DFT results

| crystal | symmetry | case | method | remark | result |
|---|---|---|---|---|---|
| Mg$_{4}$AgAl | I422, #97 | - | HSE | - | volume 20.9 Å³/atom |
| Zn$_{2}$PCl$_{2}$ | C2/m, #12 | - | r²SCAN+rVV10 | doubtful: it includes the strain energy of another functional's geometry | energy of formation -0.90 eV/atom |
| MgBi$_{2}$ZrO$_{6}$ | R$\bar{3}$, #148 | - | SCAN+rVV10 | - | volume 13.4 Å³/atom |
| CsZnAs | P6$_{3}$/mmc, #194 | - | vdW-DF-cx | without LO-TO splitting | top optical phonon 231 cm-1 |
| Zn$_{2}$AlPN$_{4}$ | I$\bar{4}$, #82 | - | GGA-PBEsol | - | hole mass (harmonic mean over directions) 1.138 m_e; shear modulus (Hill average) 109.2 GPa; Young's modulus (Hill average) 277.2 GPa; elastic constant C11 292.7 GPa; elastic constant C12 143.6 GPa |
| Mo$_{3}$B$_{4}$ | Immm, #71 | - | MVS | - | calculated band gap 0.00 eV |
| ordered Zr$_{0.5}$Ti$_{1.5}$N | Imma, #74 | under 2 GPa | r²SCAN | - | longest distance from Zr to its first shell of neighbours 2.230 Å; change in volume -0.966 % |
| MgAs2O6 | C2/m | - | PBEsol+U | - | volume 12.4 Å³/atom |
| ZrPt2S2Se4 | Cm | - | PET-OMAD-S+D3(BJ) (machine-learned potential) | - | shear modulus (Hill average) 27.34 GPa; Young's modulus (Hill average) 70.22 GPa; Poisson's ratio (Hill average) 0.284 |
| ordered ZnSe$_{0.75}$Te$_{0.25}$ | I$\bar{4}$2m, #121 | - | r²SCAN | - | hole mass (harmonic mean over directions) 0.265 m_e |
| Al$_{3}$InSi$_{2}$O$_{10}$ | Pnn2, #34 | - | HSE | - | calculated band gap 5.95 eV |
| Sr$_{2}$PdH$_{4}$ | I4/mmm, #139 | - | GGA-PBEsol | - | elastic constant C13 24.04 GPa; elastic constant C33 77.24 GPa; elastic constant C44 16.72 GPa; Poisson's ratio (Hill average) 0.270; longitudinal speed of sound in a polycrystal 3.918 km/s; transverse speed of sound in a polycrystal 2.200 km/s |
| Na2Ni3 | C2/m | - | HSE | - | density of states within about 0.4 eV of the Fermi level 0.355 states/eV per atom; spin polarisation near the Fermi level -43.61 %; largest spin moment on one atom 0.985 μB |
| ordered ZrS$_{0.5}$Se$_{1.5}$ | Pm, #6 | - | r²SCAN+D3(BJ) | - | volume 24.9 Å³/atom |
| MgAu4Sn | F-43m | - | OFR2 | - | energy of formation -0.11 eV/atom |
| Cd$_{2}$AuZn$_{3}$ | R$\bar{3}$m, #166 | - | GGA-PBEsol | - | volume 16.7 Å³/atom |
| Co$_{2}$Ni$_{3}$Ag | P4/mmm, #123 | ε$_{biax}$ = -1.5% in the (001) plane | GGA-PBEsol | - | lowest optical phonon at the zone centre (negative if imaginary) 87.09 cm⁻¹ |
| ordered Mg$_{0.75}$Zn$_{0.25}$O | P$\bar{6}$m2, #187 | - | GGA-PBEsol | - | volume 11.1 Å³/atom |
| CoPdPt$_{2}$N | P4/mmm, #123 | - | HSE12s | doubtful: it relaxed to a cell whose proportions differ from the given one's by over 8% | density of states within about 0.2 eV of the Fermi level 0.289 states/eV per atom; spin polarisation near the Fermi level -15.75 %; largest spin moment on one atom 2.703 μB |
| SrCu$_{5}$ | F$\bar{4}$3m, #216 | - | PET-OMAD-S (machine-learned potential) | - | shear modulus (Hill average) 17.93 GPa; Young's modulus (Hill average) 50.40 GPa; elastic constant C11 115.5 GPa; elastic constant C12 75.25 GPa; elastic constant C44 16.60 GPa; Poisson's ratio (Hill average) 0.405 |
| CoPb$_{2}$ | I4/mcm, #140 | - | SCAN+rVV10 | - | density of states within about 0.4 eV of the Fermi level 0.805 states/eV per atom |
| LaTiTaO6 | P-31c | -0.5% biaxial strain in the (0001) plane | r²SCAN | - | energy relative to the unstrained cell 0.673 meV/atom; mean in-plane stress, positive in tension -1.601 GPa |
| RbZn2BO3Cl2 | R32 | - | SevenNet-0 (machine-learned potential) | without LO-TO splitting | top optical phonon 1211 cm-1 |
| Sr2La2Ag2SeS5 | Cm | - | PET-OMAD-S (machine-learned potential) | - | transverse speed of sound in a polycrystal 1.888 km/s; elastic Debye temperature 215.4 K |